PBEsol on HSE06 geometries gives the H(i)-Vac(As) associate in zinc-blende GaAs in No. 216 (charge +1, spin 1/2, about Cs symmetry, nucleus: As with 4 Ga at 2.44 to 2.48 Å, 2.48 Å from the atom with the most spin, mean of 2 alike) (remark: this charge is never the stable one) a quadrupole coupling eQVzz/h of ⁷⁵As of 26.8 MHz and a net spin on the atom (in its Voronoi cell) of 0.033 electrons.